Simulation summary

Task: estimate the r²SCAN ΔSCF on r²SCAN+rVV10 geometries result for a surface Si atom (bonded to 3 Si, and to Zr of the adsorbate; 1.1 Å below the adsorbate-free surface's top heavy atom) beside reacted ZrCl4 (split into Cl3Zr (on Si) and Cl (on Si)) on bare Si(111), with adatoms and rest atoms (2×2) (coverage 0.65 per nm²) (remark: its lab check passed, but had no case like this; the real surface's full reconstruction is left out; other products may be lower).
Answer: core-level Si 2p3/2 binding energy (from the vacuum level of the adsorbate-free surface, calibrated to one measured line) 103.89 eV, core-level Si 2p3/2 binding-energy shift (relative to the substrate's own line) -0.19 eV, initial-state part of the Si 2p3/2 shift (relative to the substrate's own line) -0.11 eV and final-state (screening) part of the Si 2p3/2 shift (relative to the substrate's own line) -0.08 eV